First-principles data

- fluorinated (101̄0)-oriented wurtzite ZnO, fluorine areal density 11.9×10¹⁴ cm⁻², ligand transfer F* + WCl6 → Cl* + WFCl5, which hands Cl to a top Zn atom (originally bonded to 4 F and 1 O), 1.34 nm² cell: rev-vdW-DF2//r2SCAN+rVV10 (remark: not checked against measurements; the surface is metastable, as it has a lower form) energy of adsorption before the reaction step (negative if bound) -0.42 eV, overall reaction energy, separated reactants to separated products -0.72 eV, reaction energy with products still adsorbed, relative to the separated reactants -0.64 eV, desorption energy of the volatile product -0.08 eV
- α-cristobalite SiO2(101) with 4.9 single silanols per nm², band of the symmetric Hf-C stretch of CH bonded to two C and Hf (mixed with the skeletal bend at Hf bonded to five C and three O; one mode per cell) at the reacting site before the step O-Hf(C5H5)(OH)2* + H2O → O-Hf(OH)3* + CpH (earlier: HfCp(NMe2)3 binds at O-H and loses NMe2 as HNMe2, then H2O replaces the grafted group's NMe2 with OH, releasing HNMe2 (twice)), 1.6 nm² cell: GGA-PBEsol (remark: not checked against measurements; less sure, as it couples to atoms that were held) IR band intensity per simulation cell (electric field along the surface normal) 11 km/mol
- tetragonal SrTiO3 [I4/mcm], Mg on Ti's site next to interstitial H, charge -1, atom: Mg with 6 O at 1.95 to 2.08 Å and 1 H at 1.98 Å, part of the defect: HSE06 ΔSCF on r2SCAN geometries (remark: such values missed their lab check, which had only other elements; the frozen core may make Mg's shifts 10 to 20% too large) Mg 2p core-level binding energy shift relative to substitutional Mg on the Ti site in charge state -2 0.18 eV
- polar orthorhombic (Pca21) ZrO2 with Sc on 12.5% of the cation sites and compensating vacancies on 3.12% of the O sites, (111) film at 0% biaxial strain, one quasi-random Zr28Sc4O62 cell, uniform polarization reversal through the tetragonal structure: GGA-PBEsol (remark: not checked against measurements; the polar phase is strongly distorted) polarisation switching barrier 10.5 meV per formula unit, energy difference between the reversed and initial states at fixed dopant positions 5.7 meV per formula unit, spontaneous polarization Ps (half the switched charge along c) 40.9 μC/cm²
- O on N's site near the interface of Al2O3 on GaN(0001), 1.1 Å into the GaN from interface 2, the N face, (000-1), of GaN against Al2O3, at a site bonded to 1 Al + 3 Ga: HISS (remark: one site in one model; one charge is only metastable; the same calculation in HSE06 missed its lab check) thermodynamic charge-state transition energy (+1/-1) from the valence band top of GaN 4.51 eV
- Os (osmium) [P6₃/mmc], one fluorine atom captured by a single vacancy, F next to 3 Os: r²SCAN net Bader charge of fluorine -0.64 e, QTAIM atomic basin volume of F 8.3 Å³
- polar o-ZrO₂ with 6.25% of the cations replaced by Ca and 3.12% of the O sites left vacant as compensation, (001) film at +2% biaxial strain, one quasi-random Zr30Ca2O62 cell: r2SCAN+rVV10 (remark: the polar phase is strongly distorted) average volume per cation 35.08 Å³, average anion off-centering along the polar direction, relative to the fluorite sites 0.178 Å, mean in-plane stress (tensile positive) 7.7 GPa
- transition state for the gas-phase protolysis reaction WO(NH₂)₃F + NH₃ → WO(NH₂)₄ + HF, singlet path: ωB97X-D3(BJ) r_H–F (forming bond) 1.02 Å, MBO(H···F) for the bond being formed 0.72
- O vacancy defect near the polar-face SiO₂/4H-SiC interface, model no. 3, 5.3 Å into the amorphous SiO2 from interface 1, the Si face, (0001), of 4H-SiC against SiO2, at a site bonded to 2 Si: TASK (remark: one site in one model; one charge is only metastable; the same calculation in HSE06 missed its lab check) defect level (+1/0) above EV of 4H-SiC -0.36 eV
- hexagonal lanthanum oxide [P3̄m1], carbon-for-lanthanum substitution, net spin 3 μB at charge +4 and 2 μB at charge +3, in a metastable form at charge +3: DD-r2SCAN (remark: it has rearranged away from the named sites; the same atoms are lower as another defect; the spin is unsure; the host also self-traps holes; such values missed their lab check) Franck-Condon photoionization energy for hole release from charge +4 2.07 eV
- precursor complex in the gas-phase ligand metathesis of ZrH₃Cl with SiH₄ giving ZrH₄ and SiH₃Cl, singlet: PBE0-D3(BJ)//ωB97X-D3(BJ) (remark: not checked against measurements) enthalpy at 298 K with respect to the infinitely separated reactants -43.3 kJ/mol
- Sb-doped 2H-WSe₂ (P63/mmc, 6.25% of Se sites substituted, 2.0×10²¹ cm⁻³), bulk layered crystal, periodic array of neutral dopants, at the undoped r2SCAN+rVV10 lattice, no spin-orbit coupling: r2SCAN on r2SCAN+rVV10 geometries (remark: not checked against measurements) separation above the conduction band edge of the valley at 0.25 of the way from K to H, undoped host 0.255 eV, doping-induced change in the energy of the electron valley at 0.25 along the K→H line above the conduction band edge 0.051 eV, undoped-host depth of the valence-band extremum at K below the valence-band edge 0.225 eV